| formula | system | functional | remark | result |
|---|---|---|---|---|
| F/a-Al2O3 at 7.2 F atoms nm⁻² | O atom (bonded to H and O; donating an H bond to F) of intact adsorbed H2O2, surface coverage 0.90 nm⁻² | r2SCAN+rVV10 | one small patch, and a learned potential made the glass; the surface is metastable, as it has a lower form; a bond of the surface opens | bond length d(O-H) 0.99 Å; d(O–O) 1.44 Å; H···A contact length of the donated hydrogen bond (A = F) 1.70 Å; Δz above the uppermost heavy atom of the adsorbate-free surface 0.8 Å |
| (101)-oriented α-cristobalite SiO2 with a single-silanol surface concentration of 4.9 × 10¹⁴ cm⁻² | surface O atom (bonded to H and Si, and to Sr of the adsorbate; 0.4 Å below the adsorbate-free surface's top heavy atom) beside intact adsorbed Sr(C5Me5)2, surface coverage 0.61 nm⁻² | r2SCAN+rVV10 | at best metastable, as a reacted form is lower | bond length d(O-H) 1.01 Å; bond length d(O-Si) 1.62 Å; surface–adsorbate O–Sr bond length 2.79 Å |
| hydroxyl-covered hexagonal La2O3(0001) bearing 10.0 OH groups per square nanometer | surface O atom (bonded to H and 2 La; accepting an H bond from N; 0.1 Å above the adsorbate-free surface's top heavy atom) beside intact adsorbed aniline, surface coverage 0.83 nm⁻² | r2SCAN+rVV10 | one of several forms of this termination; the surface is metastable, as it has a lower form; a bond of the surface opens | bond length d(O-H) 0.96 Å; length of the shortest oxygen–lanthanum bond 2.53 Å; largest bond length d(O–La) 2.57 Å; d(H···A) of the H-bond accepted from N 1.85 Å |
| Ta(110) (clean surface) | O atom (in OH; bonded to H, and to 3 Ta of the surface; one of 2 alike) of reacted H2O2 (split into 2 × OH (on Ta)), surface coverage 0.81 nm⁻² | r2SCAN+rVV10 | other products may be lower | bond length d(O-H) 0.96 Å; min. O-Ta bond length (to surface) 2.18 Å; O-Ta bond length to surface (max) 2.23 Å; Δz above the uppermost heavy atom of the adsorbate-free surface 1.4 Å |
| hydroxyl-covered monoclinic HfO2(-111) with OH densities of 2.3 nm⁻² (terminal) and 2.3 nm⁻² (bridging) | surface O atom (bonded to H and Hf, and to Al of the adsorbate; 0.1 Å above the adsorbate-free surface's top heavy atom) beside the adsorbed product of the step O-AlMeCl* + H2O → O-AlCl(OH)* + CH4 (earlier: AlMe2Cl monomer binds at O-H and loses Me as CH4), surface coverage 0.76 nm⁻² | r2SCAN+rVV10 | the product may have lower forms | bond length d(O-H) 0.96 Å; bond length d(O-Hf) 2.22 Å; surface–adsorbate O–Al bond length 1.80 Å |
| bare, unpassivated (-111) surface of the monoclinic polymorph of ZrO2 | surface O atom (bonded to H and 2 Zr; 0.1 Å above the adsorbate-free surface's top heavy atom) beside reacted EtCOOH (split into C3H5O2 (on Zr) and H (on O)), surface coverage 0.75 nm⁻² | r2SCAN+rVV10 | other products may be lower | bond length d(O-H) 0.96 Å; length of the shortest oxygen–zirconium bond 2.18 Å; largest bond length d(O–Zr) 2.22 Å |
| clean β-Si3N4(0001) slab | O atom (bonded to H and C; donating an H bond to N) of intact adsorbed HCOOH, surface coverage 0.67 nm⁻² | r2SCAN+rVV10 | the surface is metastable, as it has a lower form; at best metastable, as a reacted form is lower | bond length d(O-H) 0.97 Å; bond length d(O-C) 1.37 Å; H···A contact length of the donated hydrogen bond (A = N) 2.35 Å; Δz above the uppermost heavy atom of the adsorbate-free surface 1.4 Å |
| a-Si2N2O terminated by NH2 (1.7 nm⁻²), OH (3.4 nm⁻²) and NH (3.4 nm⁻²) | O atom (in HO2; bonded to H and O; accepting an H bond from O, donating an H bond to N) of the adsorbed product of the step NH2* + H2O2 → OOH* + NH3, surface coverage 0.85 nm⁻² | r2SCAN+rVV10 | one small patch, and a learned potential made the glass; the surface is metastable, as it has a lower form; the product may have lower forms | bond length d(O-H) 0.99 Å; d(O–O) 1.47 Å; d(H···A) of the H-bond accepted from O 2.07 Å; H···A contact length of the donated hydrogen bond (A = N) 1.92 Å; Δz above the uppermost heavy atom of the adsorbate-free surface 0.3 Å |
| hydroxylated ZnO(10-10) surface of wurtzite with 3.0 terminal OH, 3.0 bridging OH and 3.0 H2O molecules per nm² | surface O atom (bonded to H and Zn, and to Ga of the adsorbate; donating an H bond to O; level with the adsorbate-free surface's top heavy atom) beside the adsorbed product of the step O-H* + GaMe3 → O-GaMe2* + CH4, surface coverage 0.75 nm⁻² | r2SCAN+rVV10 | the product may have lower forms | bond length d(O-H) 0.99 Å; bond length d(O-Zn) 1.95 Å; surface–adsorbate O–Ga bond length 1.91 Å; H···A contact length of the donated hydrogen bond (A = O) 1.78 Å |
| hydroxylated anatase TiO2(001), with 4.7 terminal OH per nm² | surface O atom (bonded to H and Ti, and to B of the adsorbate; donating an H bond to O; 0.1 Å below the adsorbate-free surface's top heavy atom) beside intact adsorbed BF3, coverage 0.78 per nm² | r2SCAN+rVV10 | the real surface's full reconstruction is left out | bond length d(O-H) 1.03 Å; bond length d(O-Ti) 1.88 Å; surface–adsorbate O–B bond length 1.55 Å; H···A contact length of the donated hydrogen bond (A = O) 1.44 Å |
| a-Ta2O5 (4.7 OH/nm²) | surface O atom (bonded to H and Ta, and to Ti of the adsorbate; donating an H bond to O; 1.1 Å below the adsorbate-free surface's top heavy atom) beside the adsorbed product of the step O-Ti(OiPr)3* + H2O → O-Ti(OH)(OiPr)2* + iPrOH (earlier: Ti(OiPr)4 binds at O-H and loses OiPr as iPrOH), surface coverage 0.79 nm⁻² | r2SCAN+rVV10 | one small patch, and a learned potential made the glass; the surface is metastable, as it has a lower form; the product may have lower forms | bond length d(O-H) 0.98 Å; bond length d(O-Ta) 2.07 Å; surface–adsorbate O–Ti bond length 2.10 Å; H···A contact length of the donated hydrogen bond (A = O) 2.10 Å |